{"compound": "Cs2AgSnCl6", "space_group": "I4/mmm, No. 139", "method": "r2SCAN+rVV10", "average QTAIM atomic volume of Cs [Å³]": 37.4, "average QTAIM atomic volume of Ag [Å³]": 17.6, "average QTAIM atomic volume of Sn [Å³]": 16.6, "average QTAIM atomic volume of Cl [Å³]": 30.2}
{"compound": "SrAu3Zn2", "space_group": "P6/mmm, No. 191", "method": "r2SCAN meta-GGA", "E_form [eV atom⁻¹]": -0.50}
{"compound": "Pd(SO4)2·2H2O", "space_group": "P21/c", "method": "r2SCAN+rVV10", "conduction-band effective mass [m_0]": 13.00}
{"compound": "RhTeS2", "space_group": "R-3m, No. 166", "method": "r2SCAN meta-GGA", "Drude plasma energy ħΩ_p [eV]": 4.04, "square root of the mean-square Fermi velocity [×10⁵ m/s]": 6.79, "figure of merit ρ0λ [×10⁻¹⁶ Ω m²]": 21.6, "minimum plasma energy ħω_p [eV]": 1.84, "maximum plasma energy ħω_p [eV]": 4.78, "ρ0λ along the best axis [×10⁻¹⁶ Ω m²]": 15.8}